First-principles data

According to SevenNet-0 (machine-learned potential), the neutral Zn vacancy in CaZn in Cmcm (supercell size: 24 atoms, chemical potential limit: Ca-rich) (remark: doubtful: it relaxed to a cell whose proportions differ from the given one's by over 8%) has an E_f of 0.13 eV.
At the SCAN+rVV10 level, a neutral C vacancy (site 3 of 4) in Hf5ZrC4N2 in P3m1 (48-atom cell, from the pure elements) (remark: doubtful: it includes the strain energy of another functional's geometry) shows an E_f of 2.00 eV.
At the r²SCAN+D3(BJ) level, the neutral Hf vacancy (site 3 of 4) in Hf₄VS₉Te in P3m1 (45-atom cell, chemical potentials of the pure elements) (remark: doubtful: the cells may differ in a second way, such as a distortion that only some of them made, so their differences needn't come from the stated change) shows an E_f of 7.97 eV.
At the GGA-PBEsol level, a neutral Rh vacancy (next to 11 Pt and 1 Rh) in Rh3Pt13 in Amm2 (32-atom cell, Rh-rich) shows an E_f of 1.00 eV.
According to r²SCAN, the neutral P vacancy (site 3 of 4) in ordered Ta₀.₅Nb₀.₅P in C2 (36-atom cell, chemical potentials of the pure elements) (remark: doubtful) has an E_f of 4.31 eV.
According to r²SCAN, the neutral P vacancy (site 1 of 2) in Ga₃PAsSb in P1 (24-atom cell, chemical potentials of the pure elements) has an E_f of 3.39 eV.
At the GGA-PBEsol level, neutral antisite Ca on the Te sublattice in ordered Sr₀.₅Ca₀.₅Te₂ in P4/nbm (24-atom cell, chemical potentials of the pure elements) shows an E_f of -0.41 eV.
According to GGA-PBEsol, the neutral Hf vacancy (site 1 of 6) in Hf₆TiC₅N₂ in Cm (42-atom cell, chemical potentials of the pure elements) has an E_f of 8.26 eV.
At the DFT-LDA level, the neutral H vacancy (1-fold site) in K₃PdH₅ in P4/mbm (36-atom cell, chemical potentials of the pure elements) (remark: doubtful: it includes the strain energy of another functional's geometry) shows an E_f of 1.52 eV.
At the GGA-PBEsol level, the neutral H vacancy (site 1 of 2) in CaH₄SeO₆ in C2/c (24-atom cell, chemical potentials of the pure elements) shows an E_f of 3.44 eV.
According to GGA-PBEsol, a neutral Hf vacancy in Mg3Hf3Zr in P63/m (28-atom cell, from the pure elements) has an E_f of 1.85 eV.
According to GGA-PBEsol, the neutral Cr vacancy in a sheet of Cr₂PdTe₆ (36-atom cell, chemical potentials of the pure elements) has an E_f of 1.50 eV.
At the vdW-DF level, the neutral Y vacancy (12-fold site) in Y₆RuSb₂ in P6̄2m (27-atom cell, chemical potentials of the pure elements) (remark: doubtful: it includes the strain energy of another functional's geometry) shows an E_f of 1.70 eV.
At the BEEF-vdW level, the neutral vanadium vacancy (site 1 of 4) in V₆WGe in Amm2 (32-atom cell, chemical potentials of the pure elements) (remark: doubtful: it includes the strain energy of another functional's geometry) shows an E_f of 2.56 eV.
According to PET-OMAD-S (machine-learned potential), a neutral Ag vacancy in CaAg2AlS4 in I-42m (32-atom cell, from the pure elements) has an E_f of 0.43 eV.
According to GGA-PBEsol, a neutral O interstitial in Na2SO3 in P-3 (36-atom cell, from the pure elements) has an E_f of -2.50 eV.
According to MACE-MPA-0 (machine-learned potential), a neutral Cd-on-Zn antisite (next to 2 S and 2 Se) in Cd3Zn3S4Se2 in P-4m2 (24-atom cell, from the pure elements) has an E_f of 0.30 eV.
At the PET-OMAD-S (machine-learned potential) level, neutral H in an interstitial position in TaMoS₄ in R3m (24-atom cell, chemical potentials of the pure elements) (remark: doubtful: it includes the strain energy of another functional's geometry) shows an E_f of -0.27 eV.
At the r²SCAN+SOC level, a neutral Hg interstitial in MgHgZn4Te6 in Cm (36-atom cell, from the pure elements) (remark: doubtful: it includes the strain energy of another functional's geometry) shows an E_f of 1.34 eV.
According to r²SCAN+SOC, a neutral Nb vacancy (site 1 of 2) in NbC in P63/mmc (48-atom cell, Nb-rich) has an E_f of 4.71 eV.
According to HSE, the neutral Sn vacancy (site 4 of 4) in ordered Sn₀.₂₅Ge₀.₆₈₇₅Si₀.₀₆₂₅ in P3m1 (48-atom cell, chemical potentials of the pure elements) (remark: doubtful: it includes the strain energy of another functional's geometry) has an E_f of 0.01 eV.
At the GGA-PBEsol level, neutral antisite Ni on the B sublattice in HfNi₂B₂ in I4/mmm (25-atom cell, chemical potentials of the pure elements) shows an E_f of 1.90 eV.
At the optB86b-vdW level, neutral N in an interstitial position in LaScGa₆ in P4/mmm (32-atom cell, chemical potentials of the pure elements) (remark: doubtful: it includes the strain energy of another functional's geometry) shows an E_f of 0.08 eV.
According to rev-vdW-DF2, neutral interstitial I in Ra₂AsI in R3̄m (28-atom cell, chemical potentials of the pure elements) (remark: doubtful: it includes the strain energy of another functional's geometry) has an E_f of -0.58 eV.